Computed values

At the PET-MAD-S 1.6 (machine-learned potential) level, ZrAl3-type Pd$_3$In ((100) biaxial strain, ε$_∥$ = +2%, ε$_⊥$ = 0) shows an E(ε) − E(0) of 11.28 meV/atom and a mean in-plane stress (negative in compression) of 5.421 GPa.

According to r²SCAN, InGa$_3$P$_4$ in P3m1, no. 156 ((10$\bar{1}$0) biaxial strain, ε = -3.6%) has an E(ε) − E(0) of 32.75 meV/atom and a mean in-plane stress (negative in compression) of -7.012 GPa.

According to CHGNet 0.3.0+D3(BJ) (machine-learned potential), W$_3$MoS$_5$Se$_3$ in P3m1, no. 156 (-0.8% uniaxial strain parallel to [11$\bar{2}$0]) has an E(ε) − E(0) of 0.457 meV/atom and a uniaxial stress σ (positive in tension) of -1.011 GPa.

At the PBEsol level, InBiTa$_2$O$_8$ in P$\bar{1}$, no. 2 ((001) biaxial strain, ε = +0.8%) shows an E(ε) − E(0) of 1.206 meV/atom and a mean in-plane stress (negative in compression) of 1.881 GPa.

At the r²SCAN level, MgZnSSe in Pmm2 (+2% biaxial strain in the (001) plane, other dimensions held) shows an E(ε) − E(0) of 7.214 meV/atom and a mean in-plane stress (negative in compression) of 2.536 GPa.

According to PBEsol, rhombohedral alite (tricalcium silicate) (-0.5% uniaxial strain parallel to [0001]) has an E(ε) − E(0) of 0.150 meV/atom and a uniaxial stress σ (positive in tension) of -0.713 GPa.

At the LDA level, Mg$_2$CdZnO$_4$ in P$\bar{4}$m2, no. 115 ((001) biaxial strain, ε = +1%) shows an E(ε) − E(0) of 0.469 meV/atom and a mean in-plane stress (negative in compression) of 0.592 GPa.

At the PET-OMat-S (machine-learned potential) level, HfZrSi$_2$O$_8$ in I$\bar{4}$, no. 82 ((001) biaxial strain, ε = +2.4%) shows an E(ε) − E(0) of 16.36 meV/atom and a mean in-plane stress (negative in compression) of 10.54 GPa.

At the PBEsol level, diamond (carbon) (strained +3% in shear between [110] and [001]) shows an E(ε) − E(0) of 9.047 meV/atom and a tangential stress of 17.18 GPa.

According to PBEsol, MgBeGe$_2$P$_4$ in I$\bar{4}$, no. 82 ((110) biaxial strain, ε = +1%) has an E(ε) − E(0) of 1.923 meV/atom and a mean in-plane stress (negative in compression) of 1.567 GPa.

According to r²SCAN, calcium magnesium nitride in P$\bar{3}$m1, no. 164 (under uniaxial strain of -2.25% in the [0001] direction, other dimensions fixed) has an E(ε) − E(0) of 4.307 meV/atom and a uniaxial stress σ (positive in tension) of -4.535 GPa.

According to vdW-DF3-opt2, 4H-zinc sulfide (under uniaxial strain of +2.4% in the [11$\bar{2}$0] direction, other dimensions fixed) has an E(ε) − E(0) of 3.131 meV/atom and a uniaxial stress σ (positive in tension) of 2.781 GPa.

At the MACE-MPA-0 (machine-learned potential) level, LaCo3Pd2 in Cmmm (-2% uniaxial strain along [010]) shows an E(ε) − E(0) of 2.536 meV/atom and a uniaxial stress σ (positive in tension) of -2.455 GPa.

According to HSE06, La$_2$FeAlO$_6$ in I4/m, no. 87 ((001) biaxial strain, ε = -1.5%) (remark: not the ground state; doubtful: two programs disagree under PBEsol) has an E(ε) − E(0) of 5.518 meV/atom.

At the AM05 level, BaPdCuGa in R3m (-1.5% biaxial strain in the (0001) plane) (remark: doubtful) shows an E(ε) − E(0) of 5.534 meV/atom.

According to PBEsol, AlIn$_3$P$_4$ in P$\bar{4}$3m, no. 215 (-2% uniaxial strain parallel to [111]) has an E(ε) − E(0) of 3.442 meV/atom and a uniaxial stress σ (positive in tension) of -2.277 GPa.